DFT results

* Ca₄SeSr₂Te₅ [C2/m, No. 12], +1% strain applied along the [010] axis: PBEsol reciprocal of the direction-averaged inverse hole effective mass 0.335 mₑ, strain energy E_s 0.504 meV atom⁻¹, uniaxial tensile stress (negative in compression) 0.533 GPa
* F₆ITl [R-3m, No. 166]: MS2 reciprocal of the direction-averaged inverse hole effective mass 4.090 mₑ, median energy of optical transitions 7.739 eV